Calculated properties

r²SCAN predicts that Al3RhHf2 (space group R-3m, No. 166) has a density of states N(E) averaged over approximately EF ± 0.4 eV of 0.685 states/eV per atom.